## Q³ α-cristobalite SiO2(101) surface (4.9 SiOH nm⁻²), band of the torsion of OH bonded to Si (one mode per cell) at the reacting site after the step O-SiMe3* + SiH(NMe2)3 → O-SiH(NMe2)2* + SiMe3(NMe2) (earlier: SiMe3(NMe2) binds at O-H and loses NMe2 as HNMe2), A_cell = 1.6 nm²
r2SCAN+rVV10 results
remark: such values missed their lab check in r2SCAN+rVV10; the product may have lower forms
harmonic wavenumber: 1011 cm-1